Computed values

We ran r2SCAN+rVV10 on a surface Hf atom (bonded to 6 O, and to F of the adsorbate; 1.6 Å below the adsorbate-free surface's top heavy atom; one of 2 alike) beside intact adsorbed ClF3 on hydroxylated monoclinic HfO2(-111), with 2.3 terminal OH and 2.3 bridging OH per nm² (coverage 0.76 per nm²) (remark: partly dissociated, with a bond stretched by over 18%; at best metastable, as a reacted form is lower) and found that its minimum Hf–O bond length is 1.99 Å, its largest bonded Hf–O distance is 2.35 Å and its length of the Hf-F bond to the adsorbed species is 2.09 Å.